{"compound": "monoclinic BaPt(AsO4)2", "space_group": "C2/m", "method": "r2SCAN", "wavenumber ν̃ of the most intense IR line [cm-1]": 723, "infrared intensity IIR of the strongest IR-active phonon [km/mol]": 2153, "total infrared intensity [km/mol]": 7268, "frequency of the highest polar LO mode [cm-1]": 903}